DFT results

crystal & space group & experiment & method & result \\
\hline
monoclinic Cs2PbSn & C2, no. 5 & - & r²SCAN+rVV10 & density ρ 5.29 g/cm³; atomization energy per atom 2.38 eV/atom \\
triclinic CoF6Hf & P-1, no. 2 & - & r²SCAN+U & density ρ 4.95 g/cm³; formation energy with respect to competing phases 15 meV per atom \\
Cs2SiF6 & Fm-3m & - & r2SCAN & density ρ 3.86 g/cm³; formation energy with respect to competing phases -89 meV per atom; atomization energy per atom 4.69 eV/atom \\
tetragonal Ag2CsP4 & I4/mmm, no. 139 & - & r2SCAN & density ρ 4.82 g/cm³; formation energy with respect to competing phases 67 meV per atom; atomization energy per atom 3.07 eV/atom; N(EF) 0.23 per eV per atom \\
RbK2Ag3As2 & R-3m & - & r²SCAN+rVV10 & density ρ 4.83 g/cm³; formation energy with respect to competing phases -15 meV per atom; atomization energy per atom 2.72 eV/atom \\
monoclinic BaI4Sr & P2/m, no. 10 & - & r²SCAN+rVV10 & density ρ 4.21 g/cm³; formation energy with respect to competing phases 65 meV per atom; atomization energy per atom 3.62 eV/atom \\
tetragonal Cu2S4TiTl2 & P42/mcm, no. 132 & - & r²SCAN+rVV10 & density ρ 6.08 g/cm³; formation energy with respect to competing phases -39 meV per atom; atomization energy per atom 4.18 eV/atom \\
hP6-tungsten diboride & - & WB2 (hexagonal): density = 12.75 g/cm³ & PBE & density ρ 11.83 g/cm³; atomization energy per atom 7.33 eV/atom; N(EF) 0.11 per eV per atom \\
triclinic Cl6Pb2Pd & P-1, no. 2 & - & r²SCAN+rVV10 & density ρ 5.46 g/cm³; formation energy with respect to competing phases 44 meV per atom; atomization energy per atom 3.23 eV/atom \\
tetragonal Cs2F6Fe & I4/mmm, no. 139 & - & r²SCAN+U & density ρ 4.01 g/cm³; formation energy with respect to competing phases -36 meV per atom \\
orthorhombic Cs2CuO2 & Ibam, no. 72 & - & r2SCAN & density ρ 5.34 g/cm³; formation energy with respect to competing phases 167 meV per atom; atomization energy per atom 3.19 eV/atom \\
orthorhombic Mn3Rb2Se4 & Ibam, no. 72 & - & PBE & density ρ 4.36 g/cm³; formation energy with respect to competing phases -98 meV per atom; atomization energy per atom 3.47 eV/atom \\
rhombohedral Co5Se4 & R3m, no. 160 & - & r2SCAN & density ρ 5.89 g/cm³; atomization energy per atom 3.86 eV/atom; N(EF) 0.418 per eV per atom \\
tetragonal Na3SbS4 & P-421c & - & r²SCAN+rVV10 & density ρ 2.92 g/cm³; formation energy with respect to competing phases -20 meV per atom; atomization energy per atom 3.26 eV/atom \\
triclinic S6ScTi3 & P1, no. 1 & - & r2SCAN & density ρ 3.38 g/cm³; formation energy with respect to competing phases 29 meV per atom; atomization energy per atom 5.33 eV/atom; N(EF) 0.34 per eV per atom \\
TiSiO4 & I-4 & - & r2SCAN & density ρ 1.92 g/cm³; formation energy with respect to competing phases 84 meV per atom; atomization energy per atom 6.52 eV/atom \\
Hf2Ir5Cu & P4/mmm & - & PBE & density ρ 18.58 g/cm³; formation energy with respect to competing phases 12 meV per atom; atomization energy per atom 7.31 eV/atom; N(EF) 0.59 per eV per atom \\
orthorhombic Li2Na2O4Sn & Cmcm, no. 63 & - & r2SCAN & density ρ 3.57 g/cm³; formation energy with respect to competing phases 109 meV per atom; atomization energy per atom 4.05 eV/atom \\
hexagonal CePtSb & P63mc, no. 186 & - & r2SCAN & density ρ 10.25 g/cm³; formation energy with respect to competing phases -67 meV per atom; atomization energy per atom 5.33 eV/atom; N(EF) 0.23 per eV per atom \\
trigonal NaS2Sm & P-3m1, no. 164 & - & vdW-DF-cx & density ρ 4.11 g/cm³; formation energy with respect to competing phases 62 meV per atom \\
rhombohedral sodium hexafluorotantalate & R-3, no. 148 & - & r2SCAN & density ρ 4.04 g/cm³; formation energy with respect to competing phases -68 meV per atom; atomization energy per atom 5.26 eV/atom \\
NaAg3S2 & Fd-3m & - & r²SCAN+rVV10 & density ρ 5.89 g/cm³; formation energy with respect to competing phases -14 meV per atom; atomization energy per atom 3.24 eV/atom \\
RaMn2Bi2 & I4/mmm & - & r2SCAN & density ρ 8.03 g/cm³; formation energy with respect to competing phases -42 meV per atom; atomization energy per atom 3.01 eV/atom \\
cubic Mn7O8 & Fm-3m, no. 225 & - & r2SCAN & density ρ 5.11 g/cm³; atomization energy per atom 4.95 eV/atom \\
hexagonal As5La3Ti & P63/mcm, no. 193 & - & PBE & density ρ 6.64 g/cm³; formation energy with respect to competing phases 0 meV per atom; atomization energy per atom 4.91 eV/atom; N(EF) 0.24 per eV per atom \\
KLuS2 & R-3m & - & r²SCAN+rVV10 & density ρ 4.75 g/cm³; atomization energy per atom 5.07 eV/atom \\
monoclinic AlCaLiN2 & P21/c, no. 14 & - & r2SCAN & density ρ 2.98 g/cm³; formation energy with respect to competing phases -24 meV per atom; atomization energy per atom 4.59 eV/atom \\
tetragonal Br7Mn2Rb3 & I4/mmm, no. 139 & - & r2SCAN & density ρ 3.89 g/cm³; formation energy with respect to competing phases 9 meV per atom; atomization energy per atom 3.14 eV/atom \\
hexagonal Al3CaPd2 & P6/mmm, no. 191 & - & r2SCAN & density ρ 5.17 g/cm³; formation energy with respect to competing phases -31 meV per atom; atomization energy per atom 4.32 eV/atom; N(EF) 0.34 per eV per atom \\
trigonal C4MoNbTiV & P3m1, no. 156 & - & r2SCAN & density ρ 6.90 g/cm³; formation energy with respect to competing phases 68 meV per atom; atomization energy per atom 7.03 eV/atom; N(EF) 0.31 per eV per atom \\
orthorhombic B2CoNb & Pnma, no. 62 & - & r2SCAN & density ρ 7.57 g/cm³; atomization energy per atom 6.51 eV/atom; N(EF) 0.34 per eV per atom \\
monoclinic AuCdNaO2 & C2/m, no. 12 & - & r²SCAN+rVV10 & density ρ 8.52 g/cm³; formation energy with respect to competing phases 19 meV per atom; atomization energy per atom 3.47 eV/atom \\